| Compound | Case | Functional | Remark | Result |
|---|---|---|---|---|
| SiO₂(101) (α-cristobalite, 4.9 single silanols/nm²) | band of the rock of CH3 bonded to C (the 4th highest in wavenumber of 5 such; one mode per cell) at the reacting site after the step O-SiMe3* + [AlMe2(OiPr)]2 → O-Al2Me3(OiPr)2* + SiMe4 (earlier: SiMe3(NMe2) binds at O-H and loses NMe2 as HNMe2), A_cell = 1.6 nm² | r²SCAN+rVV10 | not checked against measurements; the product may have lower forms | infrared intensity (per cell, field normal to the surface) 0.4 km/mol |
| diamond cubic Si | point defect Mgᵢ, charge +1, spin 1/2, about Td symmetry, nucleus: Si with 4 Si at 2.35 to 2.36 Å, 7.09 Å from the atom with the most spin, mean of 12 alike | DD-PBE0 on HSE06 geometries | probably depends on the cell's size; sensitive to the k-mesh | net spin on the atom (in its Voronoi cell) 0.005 electrons |